Calculated properties

* isolated slab with 6 metal-atom layers built from bulk ferroelectric Pca21 HfO2 in the (100) orientation, P ∥ c, bare 1×2 slab cell, 1 Nb-for-Hf and 1 N-for-O substitutions per 51 Å², dopants in the top cation layer: PBEsol on r2SCAN+rVV10 geometries (remark: not checked against measurements; the doped film is only metastable) solution energy (taking up monoclinic NbON and giving off monoclinic HfO2) -0.251 eV per Nb, change on doping in the vacuum-level step (face near the dopants minus far face) -0.26 eV